Simulation summary

Compound	Case	Functional	Remark	Result
two-step thermal ALD recipe for Rh on Rh(111) (Rh(EtCp)(chd) → H₂O)	doses: 10 Pa for 2 s then 100 Pa for 10 s, with 5 s purges, chd: 1,3-cyclohexadiene	a mean-field microkinetic model on r²SCAN+rVV10//rev-vdW-DF2 (worse than guessing on published processes)	this model missed its lab check; the model has no sink for the precursor's carbon, so any that stays limits growth; no sign that the precursor is stable; the slab's lower magnetic state isn't used	ALD window upper limit (scan range 50–400 °C) 400 °C
P in place of one Al atom in the top plane of the Al/Rh-terminated RhAl(110) surface	-	BEEF-vdW on rescaled rev-vdW-DF2 geometries	the same calculation in rev-vdW-DF2 missed its lab check on pure metals	substitutional impurity formation energy (μ_P set by gaseous PH₃ minus 3/2 H₂, μ_Al by bulk solid Al) 0.50 eV; E_seg (vs. equivalent site 4.3 Å deep, negative when this site is preferred) -1.49 eV